{"compound": "Os-Al compound OsAl", "space_group": "Pm-3m", "system": "solute Be atoms, Δμi ≤ 0 and vacancy E_f ≥ 0 as the only bounds on the rich limits, no limits from other compounds", "method": "PBEsol on r2SCAN geometries", "remark": "the same calculation in r2SCAN missed its lab check; this route is in doubt", "equilibrium Ea for Os-vacancy-assisted diffusion from the ground-state site, Os-rich [eV]": 4.36, "equilibrium activation energy Q for diffusion via Al vacancies in the Os-rich limit, measured from its lowest-energy site [eV]": 5.91, "equilibrium activation energy Q for diffusion via Os vacancies in the Al-rich limit, measured from its lowest-energy site [eV]": 3.32, "equilibrium Ea for Al-vacancy-assisted diffusion from the ground-state site, Al-rich [eV]": 7.70}